Task: estimate the DFT (r2SCAN) result for a sheet of I1 La1 Tl1.
Answer: E$_{vac}$ − E$_{CBM}$ 3.49 eV

Q: What does N12 give for monoclinic ordered Cd$_{0.8}$Zn$_{0.2}$Te(010) (Cm, no. 8) (d$_{slab}$ = 4.5 Å)?
A: The E$_{vac}$ − E$_{CBM}$ is 3.08 eV.

Q: What does SCAN+rVV10 give for trigonal As1 B3 P2(11$\bar{2}$0) (P3m1, no. 156) (d$_{slab}$ = 9.8 Å)?
A: The E$_{vac}$ − E$_{CBM}$ is 4.97 eV.

Task: estimate the DFT (r2SCAN) result for trigonal Mg2 P2 Sr1(11$\bar{2}$0) (P$\bar{3}$m1, no. 164) (d$_{slab}$ = 10.7 Å).
Answer: E$_{vac}$ − E$_{CBM}$ 2.62 eV

Q: What does hybrid DFT (HSE06) give for orthorhombic ordered RbCl$_{0.2}$I$_{0.8}$(001) (Immm, no. 71) (d$_{slab}$ = 12.7 Å)?
A: The E$_{vac}$ − E$_{CBM}$ is 1.41 eV.

Task: estimate the DFT (r2SCAN) result for trigonal ordered Hg$_{0.25}$Zn$_{0.75}$S$_{0.75}$Te$_{0.25}$(11$\bar{2}$0) (P3m1, no. 156) (d$_{slab}$ = 8.0 Å).
Answer: E$_{vac}$ − E$_{CBM}$ 3.96 eV

Task: estimate the r²SCAN+D3(BJ)-ATM result for orthorhombic Mg1 S2 Se1 Zn2(010) (Imm2, no. 44) (d$_{slab}$ = 11.8 Å).
Answer: E$_{vac}$ − E$_{CBM}$ 3.45 eV

Q: What does DFT-PBEsol give for tetragonal ordered Sr$_{0.5}$Ca$_{0.5}$O(110) (P4/mmm, no. 123) (d$_{slab}$ = 7.4 Å)?
A: The E$_{vac}$ − E$_{CBM}$ is 1.13 eV.

Task: estimate the DFT (r2SCAN) result for monoclinic O4 Ta1 Ti1(010) (P2$_1$/c, no. 14) (d$_{slab}$ = 9.4 Å).
Answer: E$_{vac}$ − E$_{CBM}$ 4.07 eV

Q: What does hybrid DFT (HSE06) give for tetragonal Bi1 O8 V2 Y1(100) (I$\bar{4}$m2, no. 119) (d$_{slab}$ = 3.6 Å)?
A: The E$_{vac}$ − E$_{CBM}$ is 3.21 eV.

Q: What does r²SCAN+SOC give for the (001) surface of SrAuP (P213) (13.1 Å film)?
A: The E$_{vac}$ − E$_{CBM}$ is 3.49 eV.

Q: What does DFT-PBEsol give for monoclinic Cd3 K2 P4 Sn1(010) (Cm, no. 8) (d$_{slab}$ = 8.6 Å)?
A: The E$_{vac}$ − E$_{CBM}$ is 3.69 eV.

Q: What does WC give for the (100) surface plane of monoclinic Bi$_2$Se$_3$ (dibismuth triselenide) (P2$_1$/m, no. 11) (d$_{slab}$ = 7.2 Å)?
A: The E$_{vac}$ − E$_{CBM}$ is 4.57 eV.

Q: What does DFT-PBEsol give for monoclinic Pb1 Se5 Sn4(100) (C2/m, no. 12) (d$_{slab}$ = 18.3 Å) (remark: doubtful: the cells may differ in a second way, such as a distortion that only some of them made, so their differences needn't come from the stated change)?
A: The E$_{vac}$ − E$_{CBM}$ is 4.40 eV.

In experiments on CuI (F-43m), the electron affinity is 2.1 eV.
Task: estimate the hybrid DFT (HSE06) result for gamma-copper monoiodide(110) (d$_{slab}$ = 12.6 Å).
Answer: E$_{vac}$ − E$_{CBM}$ 2.69 eV

Q: What does DFT (LDA) give for the (110) surface of Cs2RbAsF6 (Fm-3m) (13.3 Å film)?
A: The E$_{vac}$ − E$_{CBM}$ is 1.47 eV.